First-principles data

[r2SCAN+rVV10//rev-vdW-DF2] SiH3N(CH3)2 adsorbed on Si-terminated C54-TiSi2(111) precovered with 8.8 CH3 per nm², 1.36 nm² cell (remark: may include a further rebuilding of the surface; a rough estimate, and no saddle): ΔE_pen of the molecule through the layer, relative to the free gas-phase molecule = 0.83 eV
[r2SCAN+rVV10//rev-vdW-DF2] H₂ on the Al-terminated (110) surface of Al₃Ti precovered with 11.4 Cl/nm², 1.4 nm² surface supercell (remark: the layer has a lower arrangement that the search missed; may include a further rebuilding of the surface; a rough estimate, and no saddle): ΔE_pen of the molecule through the layer, relative to the free gas-phase molecule = 1.18 eV
[r2SCAN+rVV10//rev-vdW-DF2] WO₂Cl₂ on Si-terminated tetragonal WSi₂(112) with 4.8 CH₃ nm⁻² preadsorbed, 1.24 nm² surface supercell (remark: a rough estimate, and no saddle): ΔE_pen of the molecule through the layer, relative to the free gas-phase molecule = 0.37 eV
[RPBE//rev-vdW-DF2] Al(CH3)3 adsorbed on Rh(111) precovered with 7.0 CH3 per nm², 1.01 nm² cell (remark: a rough estimate, and no saddle; the path's top lies elsewhere): ΔE_pen of the molecule through the layer, relative to the free gas-phase molecule = 1.67 eV